Calculated properties

Calculations on the (010) surface of Ba2In2Bi2P (C2/m) (10.8 Å film) with r2SCAN+D3(BJ) (remark: doubtful) yield a density of electronic states g(E) within roughly 0.2 eV on either side of the Fermi level of 0.292 states/eV per atom.
With HISS, we obtain for the (11-20) surface of rhombohedral Fe2CoNi intermetallic (R3m) (6.2 Å film) (remark: doubtful: the cells may differ in a second way, such as a distortion that only some of them made, so their differences needn't come from the stated change) a density of electronic states g(E) within roughly 0.2 eV on either side of the Fermi level of 0.172 states/eV per atom and a spin polarization around the Fermi energy of 43.14 %.
With LDA, we obtain for a (11-20) surface slab of LaY4Al2 intermetallic (about 8 Å thick (on the ordered crystal's own axes), with In for the outermost Al) a density of electronic states g(E) within roughly 0.2 eV on either side of the Fermi level of 1.243 states/eV per atom.
Calculations on the (10-10) surface of hexagonal LaCuIn intermetallic (P-62m) (12.9 Å film) with AM05 yield a density of electronic states g(E) within roughly 0.2 eV on either side of the Fermi level of 0.793 states/eV per atom.
With LDA, we obtain for a (001) surface slab of calcium platinum arsenide Ca2PtAs2 (about 10 Å thick (on the ordered crystal's own axes)) a density of electronic states g(E) within roughly 0.2 eV on either side of the Fermi level of 0.589 states/eV per atom.
With HSEsol+SOC, we obtain for the (010) surface of VMo4 (C2/m) (6.6 Å film) a density of electronic states g(E) within roughly 0.2 eV on either side of the Fermi level of 0.764 states/eV per atom.
Calculations on rhombohedral HfTi3C2N2(11-20) (R3m) (7.7 Å film) with TM yield a density of electronic states g(E) within roughly 0.2 eV on either side of the Fermi level of 0.347 states/eV per atom.
With r2SCAN+rVV10, we obtain for rhombohedral Sc4Ir2Rh intermetallic (R-3m) a density of electronic states g(E) within roughly 0.2 eV on either side of the Fermi level of 0.555 states/eV per atom.
With GGA-PBEsol, we obtain for the (100) surface of tetragonal TiMo2Al2 intermetallic (P4/mbm) (6.7 Å film) a density of electronic states g(E) within roughly 0.2 eV on either side of the Fermi level of 0.896 states/eV per atom.
With HSE06, we obtain for hexagonal scandium iridium arsenide Sc6IrAs2 (P-62m) a density of electronic states g(E) within roughly 0.2 eV on either side of the Fermi level of 0.808 states/eV per atom.
With BEEF-vdW, we obtain for the (10-10) surface of trigonal Sr2MgNiIn6 intermetallic (P-3m1) (6.0 Å film) (remark: doubtful) a density of electronic states g(E) within roughly 0.2 eV on either side of the Fermi level of 0.668 states/eV per atom.
With r2SCAN+D3(BJ), we obtain for a two-dimensional (2D) nanosheet of monoclinic TaSn2S4Se2 (C2/m) (1 layer) a density of electronic states g(E) within roughly 0.2 eV on either side of the Fermi level of 0.185 states/eV per atom.
With r2SCAN+SOC, we obtain for the (001) surface of orthorhombic SrGa2Al intermetallic (Pnma) (17.2 Å film) a density of electronic states g(E) within roughly 0.2 eV on either side of the Fermi level of 0.278 states/eV per atom.
With GGA-PBEsol, we obtain for YbCuAs2 (P4/nmm) a density of electronic states g(E) within roughly 0.2 eV on either side of the Fermi level of 1.015 states/eV per atom.
Calculations on the (100) surface of CuAuSn (I4/mmm) (4.1 Å film) with r²SCAN (remark: doubtful) yield a density of electronic states g(E) within roughly 0.2 eV on either side of the Fermi level of 0.363 states/eV per atom.
With LDA, we obtain for the (100) surface of orthorhombic MnFe3Co intermetallic (Imm2) (6.0 Å film) (remark: doubtful) a density of electronic states g(E) within roughly 0.2 eV on either side of the Fermi level of 1.738 states/eV per atom, a spin polarization around the Fermi energy of -4.07 % and a highest spin moment of any atom of 2.876 μ_B.
With GGA-PBEsol, we obtain for the (11-20) surface of trigonal NiAl (nickel monoaluminide) (P3m1) (5.4 Å film) a density of electronic states g(E) within roughly 0.2 eV on either side of the Fermi level of 0.847 states/eV per atom.
Calculations on the (010) surface of Sc2MnRh3 (Cmmm) (6.6 Å film) with HSE06 yield a density of electronic states g(E) within roughly 0.2 eV on either side of the Fermi level of 0.372 states/eV per atom, a spin polarization around the Fermi energy of -1.77 % and a highest spin moment of any atom of 4.145 μ_B.
With r²SCAN, we obtain for the (010) surface of monoclinic Sr2ZnAl3 intermetallic (Cm) (4.7 Å film) a density of electronic states g(E) within roughly 0.2 eV on either side of the Fermi level of 0.903 states/eV per atom.
With GGA-PBEsol, we obtain for tetragonal niobium silicide Nb2Si (I4/mcm) a density of electronic states g(E) within roughly 0.2 eV on either side of the Fermi level of 0.694 states/eV per atom.
Calculations on the (100) surface of tetragonal MgYSn2 intermetallic (I4/mmm) (4.5 Å film) with r²SCAN (remark: doubtful) yield a density of electronic states g(E) within roughly 0.2 eV on either side of the Fermi level of 0.976 states/eV per atom.
Calculations on the (10-10) surface of MgLaPd (P-62m) (13.2 Å film) with HSE06 yield a density of electronic states g(E) within roughly 0.2 eV on either side of the Fermi level of 0.679 states/eV per atom.
With GGA-PBEsol, we obtain for the (110) surface of Pt4Ni (I4/m) (12.9 Å film) a density of electronic states g(E) within roughly 0.2 eV on either side of the Fermi level of 1.785 states/eV per atom, a spin polarization around the Fermi energy of -17.22 % and a highest spin moment of any atom of 0.674 μ_B.
With HISS, we obtain for the (110) surface of tetragonal MoRu2Ni2 intermetallic (I4mm) (3.7 Å film) a density of electronic states g(E) within roughly 0.2 eV on either side of the Fermi level of 0.743 states/eV per atom.